Simulation summary

formula  symmetry  case  experimental value  theory  result
monoclinic KLaNbMoO<sub>6</sub>  C2/c  -  -  r²SCAN  net magnetic moment μ 0.00 Bohr magnetons per atom
trigonal Li<sub>2</sub>AuBi  P-3m1  -  -  r²SCAN  calculated band gap 0.00 eV
YbTaO4  P2/c  -  -  r²SCAN  density 9.73 g/cm³; energy above the convex hull of competing phases -57 meV per atom; atomisation energy per atom 6.92 eV atom⁻¹
Ca2FeO3Cl  P4/nmm  -  -  GGA-PBE  formation energy from the elements -2.27 eV atom⁻¹
Cs2CuSb  P3121  -  -  HSEsol  calculated band gap 1.50 eV
orthorhombic CsMgFeTe<sub>3</sub>  Cmcm  -  -  HSE  calculated direct band gap 1.65 eV; density 4.65 g/cm³
orthorhombic BaZnOS  Cmcm  -  -  r²SCAN  proportion of oxygen p states at the valence band edge 26 %
orthorhombic As<sub>2</sub>O<sub>3</sub>  Fdd2  -  -  r²SCAN+rVV10  energy above the convex hull of competing phases 27 meV per atom
tetragonal LiNiRhGa<sub>4</sub>  P4/mmm  -  -  r²SCAN  density 7.55 g/cm³; energy above the convex hull of competing phases 8 meV per atom; atomisation energy per atom 3.78 eV atom⁻¹; N(E<sub>F</sub>) 0.38 per eV per atom
CaSm2BeO5  P212121  -  -  HSE  average volume per atom 11.8 Å3/atom
orthorhombic LiMn<sub>3</sub>Pt<sub>2</sub>Sn<sub>3</sub>  Imm2  -  -  r²SCAN  net magnetic moment μ 1.31 Bohr magnetons per atom
hexagonal ScWOs<sub>2</sub>B<sub>2</sub>  P-62m  -  -  r²SCAN  net magnetic moment μ 0.00 Bohr magnetons per atom
rhombohedral Sc<sub>3</sub>Al(BO<sub>3</sub>)<sub>4</sub>  R32  -  -  GGA-PBE  formation energy from the elements -2.76 eV atom⁻¹
trigonal SrPa<sub>2</sub>O<sub>6</sub>  P-3m1  -  -  HSE  calculated direct band gap 5.04 eV
cubic Mn<sub>4</sub>GeS<sub>8</sub>  F-43m  -  -  GGA-PBEsol  formation energy from the elements -0.59 eV atom⁻¹
NiHg4  Im-3m  no spin  NiHg4 (Im-3m): formation enthalpy = -2.4 kcal/mol, or -0.0208 eV/atom  r²SCAN+rVV10  formation energy from the elements -0.01 eV atom⁻¹
orthorhombic CsBiTa<sub>2</sub>O<sub>7</sub>  Amm2  -  -  HSE  calculated band gap 4.56 eV
monoclinic BePO<sub>2</sub>N  Cc  -  -  HSE  calculated direct band gap 8.13 eV; density 2.80 g/cm³; energy above the convex hull of competing phases -31 meV per atom
CsCl-type NdMg  -  -  -  linear response in PBEsol  λ 0.45
tetragonal Li<sub>2</sub>MnN<sub>2</sub>  I-4  -  -  r²SCAN+rVV10  average volume per atom 10.0 Å3/atom
LiNiCoF6  P42nm  -  -  r²SCAN+U  formation energy from the elements -2.45 eV atom⁻¹
rhombohedral NbW<sub>8</sub>Mo  R3m  -  -  r²SCAN  bulk modulus K 299 GPa
Na3Cd2Cl7  R-3m  -  -  the Bethe-Salpeter equation (on r²SCAN's bands)  S<sub>1</sub> exciton binding energy (BSE) 0.597 eV
tetragonal CdMn<sub>2</sub>OSe<sub>2</sub>  I-4m2  -  -  r²SCAN+rVV10  density 5.44 g/cm³; energy above the convex hull of competing phases 70 meV per atom; atomisation energy per atom 3.88 eV atom⁻¹
monoclinic NaGa<sub>2</sub>H<sub>7</sub>  C2  -  -  r²SCAN  bulk modulus K 6 GPa
ScTiGe  I4/mmm  -  -  r²SCAN  density 4.90 g/cm³; energy above the convex hull of competing phases 16 meV per atom; atomisation energy per atom 4.98 eV atom⁻¹; N(E<sub>F</sub>) 0.52 per eV per atom
V3O5  Cmc21  -  -  r²SCAN+U  degree of spin polarisation of a current flowing in the best direction 0.0 %; maximal altermagnetic spin-splitting energy 0.00 eV; average altermagnetic spin splitting 0.000 eV; energy gain of the most stable altermagnetic configuration over the lowest non-altermagnetic one -28.2 meV per magnetic atom
CaLu2HfO6  P21  -  -  r²SCAN  average volume per atom 12.9 Å3/atom
BaPb2Cl6  P3  -  -  G₀W₀@r²SCAN, before the exciton  calculated G0W0 band gap without excitonic effects 5.55 eV
antifluorite Ca<sub>2</sub>Sn  -  -  Ca2Sn (Pnma): band gap = 0.9 eV (298 K, from conductivity slope or optical absorption edge, not stated which)  HSE  calculated band gap 1.05 eV
Cs2HgSnTe4  #121  -  -  HSE  calculated band gap 1.44 eV
rhombohedral Ba<sub>2</sub>ScWO<sub>6</sub>  R-3m  -  -  r²SCAN+U  average volume per atom 13.8 Å3/atom